Simulation summary

conversion of surface-bound cyclo[CCCH2CH2CCCH2CH] to cyclo[CCCH2CH2CCCHCH] by O adatoms, with OH* as co-product, on Ir(100) / r²SCAN+rVV10//rev-vdW-DF2 (remark: the same calculation in rev-vdW-DF2 missed its lab check) / barrier height from the separately adsorbed reactants 1.04 eV
the reaction MoO2I2* + BH2* → MoO2I* + BH2I* on Mo(111) / optB88-vdW//rev-vdW-DF2 (remark: the same calculation in rev-vdW-DF2 missed its lab check; a bond is so stretched that an adsorbate may be little more than its pieces; the path's real top is probably higher; only an estimate, as no saddle converged; the top lies below the separated reactants or products) / barrier height from the separately adsorbed reactants 1.47 eV
reaction Al(CH3CH(CH2)CH3)3Cl* + ZrCp2Cl* → Zr(CH3CH(CH2)CH3)Cp2Cl* + Al(CH3CH(CH2)CH3)2Cl* on Al-terminated D023-ZrAl3(110) / RPBE//rev-vdW-DF2 (remark: a much lower path may exist; only an estimate, as no saddle converged) / barrier height from the separately adsorbed reactants 1.73 eV
conversion of surface-bound cyclo[C(O)CHCH2CHCHCHCHCH] to cyclo[C(O)CCH2CHCHCHCHCH] by O adatoms, with OH* as co-product, on Rh(100) / optB88-vdW//rev-vdW-DF2 (remark: the same calculation in rev-vdW-DF2 missed its lab check) / barrier height from the separately adsorbed reactants 1.03 eV